First-principles data

Ag₂Cu (No. 123), neutral Cu vacancy, 24 atoms per supercell by r2SCAN meta-GGA (remark: doubtful: the cell, or its vacuum, may be too small for this result) -> average outward relaxation of the first-neighbor shell around the defect -0.029 Å, displacement d_max of the most displaced host atom 0.051 Å
CuHf₅Rh₄ (No. 123), neutral Cu vacancy, 40 atoms per supercell by r2SCAN meta-GGA -> average outward relaxation of the first-neighbor shell around the defect -0.037 Å, displacement d_max of the most displaced host atom 0.082 Å
Al₆As₃PSb₂ (No. 6), neutral Sb vacancy (site 2 of 2), 24 atoms per supercell by r2SCAN meta-GGA -> average outward relaxation of the first-neighbor shell around the defect -0.205 Å, displacement d_max of the most displaced host atom 0.440 Å
AgCu₂Se₄Sn (No. 121), neutral Sn vacancy, 32 atoms per supercell by r2SCAN meta-GGA -> average outward relaxation of the first-neighbor shell around the defect -0.149 Å, displacement d_max of the most displaced host atom 0.262 Å
Bi₂Ni₃Se₂ (No. 12), neutral Bi vacancy (site 1 of 2), 28 atoms per supercell by r2SCAN meta-GGA -> average outward relaxation of the first-neighbor shell around the defect 0.315 Å, displacement d_max of the most displaced host atom 0.617 Å
C₃CrNTi₃ (No. 8), neutral C vacancy (site 1 of 3), 32 atoms per supercell by DFT (PBEsol) -> average outward relaxation of the first-neighbor shell around the defect 0.077 Å, displacement d_max of the most displaced host atom 0.113 Å
C₂N₆Ti₇V (No. 1), neutral Ti vacancy (site 6 of 7), 32 atoms per supercell by r2SCAN meta-GGA -> average outward relaxation of the first-neighbor shell around the defect 0.054 Å, displacement d_max of the most displaced host atom 0.113 Å
Ge₇Si₆Sn₃ (No. 160), neutral Si vacancy (site 1 of 6), 48 atoms per supercell by r2SCAN meta-GGA -> average outward relaxation of the first-neighbor shell around the defect -0.540 Å, displacement d_max of the most displaced host atom 1.846 Å
Sn4SeTe3 (P2/c), neutral Sn-on-Se antisite, 32-atom cell by r2SCAN meta-GGA -> average outward relaxation of the first-neighbor shell around the defect -0.041 Å
Al₅InP₆ (No. 21), neutral antisite In on the P sublattice (next to 4 Al), 24 atoms per supercell by r2SCAN meta-GGA -> average outward relaxation of the first-neighbor shell around the defect 0.221 Å, displacement d_max of the most displaced host atom 0.236 Å
AlCu₂Sc₃ (No. 123), neutral antisite Al on the Sc sublattice (8-fold site), 24 atoms per supercell by r2SCAN meta-GGA -> average outward relaxation of the first-neighbor shell around the defect -0.104 Å, displacement d_max of the most displaced host atom 0.110 Å
Al₈CoZr₂ (No. 123), neutral Al vacancy (site 3 of 3), 33 atoms per supercell by r2SCAN meta-GGA -> average outward relaxation of the first-neighbor shell around the defect -0.038 Å, displacement d_max of the most displaced host atom 0.375 Å